DFT results

At the rev-vdW-DF2 level, SnVS2Se2 in Pm ((100) biaxial strain, ε = +1.5%) shows a mean density of states in a window of roughly ±0.2 eV centred on EF of 0.470 states/eV per atom, a spin polarisation of the electronic states near the Fermi level of 31.11 %, a maximum local spin moment of 0.669 μB, a strain energy per atom of 3.430 meV atom⁻¹ and a mean in-plane normal stress in the tension-positive convention of 1.682 GPa.
At the WC level, InZnPO in Pmc21 shows a mean density of states in a window of roughly ±0.2 eV centred on EF of 0.082 states/eV per atom.
According to DFT (PBEsol), CoHoC in P42/mmc (5 GPa) has a mean density of states in a window of roughly ±0.2 eV centred on EF of 2.417 states/eV per atom, a spin polarisation of the electronic states near the Fermi level of -81.02 % and a maximum local spin moment of 3.692 μB.
According to r²SCAN-L, Sn5C4O in Immm ((001) biaxial strain, ε = +3%) has a mean density of states in a window of roughly ±0.2 eV centred on EF of 0.168 states/eV per atom.
According to AM05, CuRu2Hf in P4/mmm (4 GPa) has a mean density of states in a window of roughly ±0.2 eV centred on EF of 1.145 states/eV per atom and an average band velocity magnitude at EF of 3.304 10⁵ m/s.
According to DFT (r2SCAN), WSi4C5 in R3m has a mean density of states in a window of roughly ±0.2 eV centred on EF of 0.191 states/eV per atom.
According to AM05, CuBaSO in Pmmm (uniaxial [001] strain of +1.5%, laterally clamped) has a mean density of states in a window of roughly ±0.2 eV centred on EF of 0.455 states/eV per atom and an average band velocity magnitude at EF of 4.085 10⁵ m/s.
At the DFT (PBEsol) level, CaIr2Pb7 in I4/mmm shows a mean density of states in a window of roughly ±0.2 eV centred on EF of 0.547 states/eV per atom, an arithmetic mean of the Voigt and Reuss shear moduli of 17.15 GPa, a Hill-averaged Young's modulus of 47.46 GPa, an elastic stiffness constant C11 of 93.11 GPa, an elastic stiffness constant C12 of 69.51 GPa and an elastic stiffness constant C13 of 51.18 GPa.
At the r²SCAN+SOC level, CoHf4Zr in P4/mmm shows a mean density of states in a window of roughly ±0.2 eV centred on EF of 1.048 states/eV per atom.
At the DFT (LDA) level, Zn6Pd2Pt in C2/m ((001) biaxial strain, ε = -2.25%) shows a mean density of states in a window of roughly ±0.2 eV centred on EF of 0.266 states/eV per atom.
At the LAK level, Li3Ag5 in P4/mmm (3 GPa) shows a mean density of states in a window of roughly ±0.2 eV centred on EF of 0.316 states/eV per atom.
According to MS-B86bl, Ru2CeCP in Cmcm has a mean density of states in a window of roughly ±0.2 eV centred on EF of 1.081 states/eV per atom.
According to DFT (r2SCAN), Al4Au2Pd in R-3m has a mean density of states in a window of roughly ±0.2 eV centred on EF of 0.324 states/eV per atom.
At the SCAN+rVV10 level, Ni3Ca2As in R-3m shows a mean density of states in a window of roughly ±0.2 eV centred on EF of 0.543 states/eV per atom.
According to r²SCAN+SOC, AlFe2Ti in Fm-3m has a mean density of states in a window of roughly ±0.2 eV centred on EF of 0.778 states/eV per atom, a maximum local spin moment of 0.755 μB and a maximum on-site orbital magnetic moment (absolute value) of 0.037 μB.
According to v2-sregTM, MgPt4PdSb in P4/mmm has a mean density of states in a window of roughly ±0.2 eV centred on EF of 0.368 states/eV per atom.
At the DFT (PBEsol) level, Sc5Sb4Te in Immm shows a mean density of states in a window of roughly ±0.2 eV centred on EF of 0.265 states/eV per atom.
According to DFT (PBEsol), Pt3Ni in Pm-3m (keeping the NiCd3 lattice) has a mean density of states in a window of roughly ±0.2 eV centred on EF of 2.019 states/eV per atom, a spin polarisation of the electronic states near the Fermi level of -47.06 %, an arithmetic mean of the Voigt and Reuss shear moduli of 30.69 GPa, a Hill-averaged Young's modulus of 79.98 GPa, an elastic stiffness constant C11 of 109.5 GPa and an elastic stiffness constant C12 of 46.64 GPa.
According to DFT (r2SCAN), Al2Mo5 in R-3m (keeping the Fe5Al2 lattice) has a mean density of states in a window of roughly ±0.2 eV centred on EF of 0.461 states/eV per atom.
At the r²SCAN+rVV10 level, NiHfGeSi in P4/nmm shows a mean density of states in a window of roughly ±0.2 eV centred on EF of 0.506 states/eV per atom.
At the DFT (r2SCAN) level, Ge4SiC in P3m1 ((0001) biaxial strain, ε = -1%) shows a mean density of states in a window of roughly ±0.2 eV centred on EF of 0.113 states/eV per atom, a strain energy per atom of 2.556 meV atom⁻¹ and a mean in-plane normal stress in the tension-positive convention of -2.056 GPa.
According to DFT (r2SCAN), Mo4Ti5 in P-3m1 has a mean density of states in a window of roughly ±0.2 eV centred on EF of 1.084 states/eV per atom.
According to AM05, MoNbTa4 in Amm2 has a mean density of states in a window of roughly ±0.2 eV centred on EF of 1.174 states/eV per atom.
According to DFT (PBEsol), Sb2Ga3P4As in R3m has a mean density of states in a window of roughly ±0.2 eV centred on EF of 0.315 states/eV per atom.